First-principles data

Calculations on an F atom (bonded to Si, and to Hf of the surface) of intact adsorbed SiF4 on amorphous HfO2 with 6.7 OH groups/nm² (areal coverage of 0.84 per square nanometer) with HSE06 ΔSCF on r²SCAN+rVV10 geometries (remark: its lab check passed, but had no case like this; one small patch, and a learned potential made the glass) yield a F 1s BE (vs. E_vac of the adsorbate-free surface, one-point calibration to experiment) of 690.15 eV.

With PBEsol ΔSCF on r²SCAN+rVV10 geometries, we obtain for an F atom (bonded to C, and to Al of the surface) of intact adsorbed octafluorocyclobutane on Al2O3(0001) (α phase, clean surface) (areal coverage of 0.73 per square nanometer) (remark: its lab check passed, but had no case like this; less sure, as electrons probably drifted into a level that the hole pulls down) a F 1s BE (vs. E_vac of the adsorbate-free surface, one-point calibration to experiment) of 694.80 eV.

With PBEsol ΔSCF on r²SCAN+rVV10 geometries, we obtain for an F atom (in BF2; bonded to B; one of 2 alike) of reacted BF3 (split into BF2 (on O) and F (on Si)) on dried amorphous SiO2, with strained, exposed Si and 1.4 free OH per nm² (coverage 0.69 per nm²) (remark: its lab check passed, but had no case like this; one small patch, and a learned potential made the glass; the surface is metastable, as it has a lower form; other products may be lower) a F 1s BE (vs. E_vac of the adsorbate-free surface, one-point calibration to experiment) of 693.33 eV.